Calculated properties

| crystal | case | method | remark | result |
|---|---|---|---|---|
| Si3H8* dissociating to SiH3SiHSiH3* + H* on Co/Si-terminated CoSi(100) at 3.2 Me-amd/nm² | 1.56 nm² cell, Me-amd: N,N'-dimethylacetamidinate | r2SCAN+rVV10//rev-vdW-DF2 | the same calculation in rev-vdW-DF2 missed its lab check on clean surfaces' barriers; the layer has a lower arrangement that the search missed; the barrier may be far too high, as the path may not begin at the reactant's lowest pose; the slab's lower magnetic state isn't used; the clean surface's cell may differ in width; the clean surface's value is doubtful | TS energy shift, covered minus clean surface, gas-referenced 3.39 eV |
| formation of CH2OH* and H* from CH3OH* on the Ir(211) slab with EtCp preadsorbed at a surface density of 1.6 nm⁻² | supercell area of 1.82 nm² | r2SCAN+rVV10//rev-vdW-DF2 | the same calculation in rev-vdW-DF2 missed its lab check on clean surfaces' barriers; the barrier may be too high, as the path starts above the reactants' lowest state; any barrier to entering the layer is left out | energy of the activated complex relative to the reactant in the gas phase -0.48 eV |
| cyclo[CH(CH3)CH2CH2CH2CH2]* on Rh(100) | - | detailed balance with unit sticking on optB88-vdW//rev-vdW-DF2 | the same calculation in rev-vdW-DF2 missed its lab check on binding energies | base-10 logarithm of the desorption rate constant in s⁻¹ at 200 °C 7.1; base-10 logarithm of the desorption rate constant in s⁻¹ at 300 °C 8.7; base-10 logarithm of the desorption rate constant in s⁻¹ at 400 °C 9.9 |
| α-cristobalite SiO2(101) at a hydroxyl coverage of 4.9 nm⁻² (one OH per silanol Si) | reaction O-GeH3* + H2O → O-GeH2(OH)* + H2 (co-reactant's ligand exchange; following O-H* + Ge2H6 → O-GeH3* + GeH4; the grafted Ge is bonded to one O of the surface; GeH3 = germyl), cell area 1.63 nm² | transition-state theory on HSE06-D3(BJ)//r2SCAN+rVV10 with a ωB97M-V cluster correction | r2SCAN+rVV10 missed its lab check on barriers | lg(k/s⁻¹) for passage over the barrier from the adsorbed state at 300 °C -6.8; lg(k/s⁻¹) for passage over the barrier from the adsorbed state at 400 °C -4.4 |